Y2CuGe6 in Amm2, orthorhombic, r2SCAN structure, axes b < a < c / r2SCAN+SOC / average carrier speed at the Fermi level 7.82 ×10⁵ m/s
Li2PdH2 in I4/mmm, tetragonal, r2SCAN structure / PBEsol / average carrier speed at the Fermi level 7.74 ×10⁵ m/s
BaTiSe3 in P63/mmc, r2SCAN structure / r2SCAN+SOC (remark: without dispersion, so weakly bound layers or chains may lie too far apart) / average carrier speed at the Fermi level 2.79 ×10⁵ m/s
Ba3Cd2Sb4 in C2/m, r2SCAN structure, axes b < c < a / r2SCAN+SOC (remark: without dispersion, so weakly bound layers or chains may lie too far apart; its Fermi surface is small, so slight doping could change this greatly) / average carrier speed at the Fermi level 3.38 ×10⁵ m/s
HfGeTe in P4/nmm, tetragonal, r2SCAN structure / PBEsol / average carrier speed at the Fermi level 7.55 ×10⁵ m/s
Nb2Se3 in P21/m, monoclinic, r2SCAN structure, axes b < a < c / LAK / average carrier speed at the Fermi level 3.12 ×10⁵ m/s
Li2AuGe in F-43m, cubic, r2SCAN structure / LAK / average carrier speed at the Fermi level 10.8 ×10⁵ m/s
Nb3Ru5B2 in P4/mbm, r2SCAN structure / HSE06 / average carrier speed at the Fermi level 5.91 ×10⁵ m/s
TiCu4 in Pnma, r2SCAN structure, axes b < a < c / r2SCAN / average carrier speed at the Fermi level 3.61 ×10⁵ m/s
CsCl-type ScAl, r2SCAN structure / PBEsol / average carrier speed at the Fermi level 4.98 ×10⁵ m/s
L21 ScCu2In, r2SCAN structure / HSE06 / average carrier speed at the Fermi level 7.84 ×10⁵ m/s
BaNi2Ge2 in I4/mmm, tetragonal, r2SCAN structure / PBEsol / average carrier speed at the Fermi level 5.46 ×10⁵ m/s
beta-LiPb, r2SCAN structure / LAK (remark: the lattice has imaginary phonons at 295 K in one or more functionals) / average carrier speed at the Fermi level 15.9 ×10⁵ m/s
Pt5ZnP in P4/mmm, tetragonal, r2SCAN structure / LAK / average carrier speed at the Fermi level 5.95 ×10⁵ m/s
Y2Ni12As7 in P-6, hexagonal, r2SCAN structure / r2SCAN+SOC / average carrier speed at the Fermi level 2.19 ×10⁵ m/s
La3Cu4P4O2 in I4/mmm, tetragonal, r2SCAN structure / LAK / average carrier speed at the Fermi level 4.80 ×10⁵ m/s